Simulation summary

- Ca impurity in 1000-nm-thick Ga17In19N36 with a doping density of 1 × 10¹⁸ cm⁻³: VASP (HSE06 on PBE+U geometries) trap level above the valence band edge 0.5157 eV, base-10 logarithm of the SRH lifetime τ_SRH -9.27 s, voltage at open circuit 1.13 V, log₁₀ of the dark current density J_dark -18.2 A/cm²
- tetragonal CsHf2TiTe2 (space group P4/mmm, No. 123), (001) surface: r2SCAN+rVV10 E_surf 0.27 J m-2
- orthorhombic LiBa2Pt2 (space group Immm, No. 71): DFT-PBE ΔEf -0.65 eV/atom
- cubic Ba4GeAs4 (space group P-43n, No. 218): r2SCAN+rVV10 density 5.09 g/cm^3, energy above the lowest-energy combination of other phases -13 meV atom⁻¹, energy of cohesion 4.01 eV/atom [experiment: density = 5.04 g/cm³ (single crystal, measured density)]